Computed values

Calculations on the gas-phase dissociative electron attachment e⁻ + nPrSH → C2H5⁻ + CH2SH (parent molecule: 1-propanethiol) with r2SCAN-D4//ωB97X-D3(BJ) (remark: not checked against measurements) yield a thermochemical threshold at 0 K of 3.52 eV.

Calculations on polar orthorhombic ZrO$_2$ doped with 6.25% La (cation-site basis) with both compensating (1.56%) and uncompensated (1.56%) vacancies on the O sites (zero stress, single Zr$_{30}$La$_2$O$_{62}$ SQS, single domain, axis 1 ∥ long axis, axis 3 ∥ P (fluorite reference)) with r²SCAN (remark: not checked against measurements; the gap is narrow, which makes responses unsure) yield a piezoelectric tensor component d$_{33}$ of -2.6 pm/V, a piezoelectric tensor component d$_{31}$ of -3.7 pm/V, a piezoelectric tensor component d$_{32}$ of -3.6 pm/V, a piezoelectric tensor component d$_{15}$ of -4.8 pm/V, a piezoelectric tensor component d$_{24}$ of 8.1 pm/V and a d$_{33}$,f of a substrate-clamped film along the c axis of -4.80 pm/V.

With transition-state theory on rev-vdW-DF2//r2SCAN+rVV10, we obtain for the reaction SiMe2(NMe2)2 → SiMe2(NMe2)* + NMe2* (with further changes of bonds; SiMe2(NMe2)2 = bis(dimethylamino)dimethylsilane) on Cu$_2$O(100) with 5.6×10¹⁴ cm⁻² bridging OH (copper native oxide model) (supercell area 1.43 nm², p$_{gas}$ = 10 Pa) (remark: this method missed its lab check on sticking probabilities; the saddle covers only part of the step; with estimated vibrations) a log10[k(250 °C)/s⁻¹] for the adsorbed precursor state reacting of -3.4.

With HSE, we obtain for interstitial O in alpha-Al2O3 in R-3c (charge +2, spin 1, about C1 symmetry, nucleus: O with 1 O at 1.33 Å and 3 Al at 1.88 to 2.18 Å, 1.33 Å from the atom with the most spin) (remark: a lower, rearranged state exists; the ground state is unsure) a smallest-magnitude principal value of the ¹⁷O hyperfine tensor of -0.17 MHz, a ¹⁷O HFC principal value A$_{ii}$ (second largest in magnitude) of 14.4 MHz, an oxygen-17 hyperfine interaction tensor eigenvalue farthest from zero of -53.9 MHz and an A$_{iso}$^core(¹⁷O) of 19.7 MHz.

Calculations on a two-atom system of uncharged H and F in free space (lowest-lying state found, unrestricted orbitals) with scalar-relativistic r2SCAN yield a net number of unpaired electrons at 0.6 Å of 0.00, a net number of unpaired electrons at 0.7 Å of 0.00 and a net number of unpaired electrons at 0.8 Å of 0.00.

Calculations on a two-atom system of uncharged Mg and Ga in free space (lowest-lying state found, unrestricted orbitals) with scalar-relativistic LDA (remark: unlike r2SCAN's) yield a net number of unpaired electrons at 1.8 Å of 1.

Calculations on the gas-phase dissociative ionization e⁻ + GeHMe → GeH⁺ + CH3 + 2 e⁻ with ωB97M-V//ωB97X-D3(BJ) (remark: not checked against measurements) yield a thermochemical threshold at 0 K of 10.37 eV.

With transition-state theory on optB88-vdW//r2SCAN+rVV10, we obtain for the reaction [C5H7O2]* + HfI4 → I* + [C5H7O2]HfI3 at a full inhibitor layer of acetylacetone (enol) (bound by Hacac + NH2* → C5H7O2* + NH3; 3.4 per nm²), less one molecule per cell, on a-Si$_3$N$_4$ with 4.3 NH$_2$/nm² and 4.3 NH/nm² (supercell area 1.16 nm², p$_{gas}$ = 10 Pa) (remark: not checked against measurements; its edge-sharing tetrahedra may be unusually reactive; one patch of a glass that a learned potential made; the slab has a lower form; with estimated vibrations) a k$_B$ T² d ln k/dT for the reaction from the adsorbed state at 250 °C of 2.04 eV, a log10[k(250 °C)/s⁻¹] for the adsorbed precursor state reacting of -6.5, a log10 k$_r$ (reverse reaction, k$_r$ in s⁻¹) at 250 °C of -4.1, an Arrhenius activation energy for desorption of the gaseous product at 250 °C of 1.04 eV, a common logarithm of k$_{des}$ in s⁻¹ for the volatile product at 250 °C of 9.6 and a log10 of the reaction probability at 250 °C of -9.1.